DFT results

Crystal, Theory, Remark, Threshold shift [V], Added thickness [Å], Energy per cation from its crystalline oxide [eV]
amorphous SiO₂/largely crystalline HfO₂ with a mixed oxide layer of 75% Sr and 25% Y, DFT-r2SCAN, a learned potential made the glass, -1.021, 2.497, -0.836